Calculated properties

Formula; Space group; System; Functional; Average Mössbauer isomer shift (IS) referenced to InSb [mm/s]
Au₂CaSb₂; P2₁/m; Sb-121 Mossbauer data; r2SCAN+rVV10; -0.50